First-principles data

r2SCAN+rVV10 gives the reaction O-[C3H9Si]* + Hf(MeCp)2Me(OMe) → O-Hf(MeCp)2(OMe)* + [C3H9Si]Me (Hf(MeCp)2Me(OMe) = methoxo(methyl)bis(methylcyclopentadienyl)hafnium) at a full inhibitor layer of (dimethylamino)trimethylsilane (bound by SiMe3(NMe2) + H* → SiC3H9* + C2H7N; 2.8 per nm²), less one molecule per cell, on amorphous SiO2 with 4.1 OH per nm² (1.45 nm² cell) (remark: an unconfirmed saddle; one patch of a glass that a learned potential made; the slab has a lower form) a QTAIM charge of the reacting O atom at the transition state of -1.63 e, a QTAIM charge of the reacting Si atom at the transition state of 2.93 e, a QTAIM charge of the reacting Hf atom at the transition state of 2.27 e and a QTAIM charge of the reacting C atom at the transition state of -0.67 e.
r2SCAN+rVV10 predicts that the reaction O-H* + SnCl4 → O-SnCl3* + HCl on amorphous Si2N2O (1.7 NH2/nm², 3.4 OH/nm², 3.4 NH/nm²) (lateral cell area: 1.18 nm²) (remark: one patch of a glass that a learned potential made; the slab has a lower form) has a QTAIM charge of the reacting O atom at the transition state of -1.45 e, a QTAIM charge of the reacting H atom at the transition state of 0.61 e, a QTAIM charge of the reacting Sn atom at the transition state of 2.20 e and a QTAIM charge of the reacting Cl atom at the transition state of -0.69 e.
r2SCAN+rVV10 gives the etch step *AlF3 + *O + HF(g) + HF(g) → *AlF3-F + *O-H + HF(g) (HF splitting its H-F bond over AlF3 and O, with a second HF as the proton's relay) on fluorinated α-Al2O3(0001), with 15.3 bridging F per nm² (1.37 nm² cell) a Bader atomic charge of the reacting oxygen atom in the transition-state structure of -1.60 e and a Bader atomic charge of the reacting aluminum atom in the transition-state structure of 2.63 e.
r2SCAN+rVV10 predicts that the etch step *Hf + *OH + HF(g) → *Hf-F + H2O(g) (HF turning OH into H2O; once the site has reacted with 1 HF) on clean monoclinic HfO2(001) surface (lateral cell area of 1.06 nm²) (remark: the surface is metastable, as it has a lower form) has a Bader atomic charge of the reacting oxygen atom in the transition-state structure of -1.32 e, a Bader atomic charge of the reacting fluorine atom in the transition-state structure of -0.74 e and a Bader atomic charge of the reacting hydrogen atom in the transition-state structure of 0.68 e.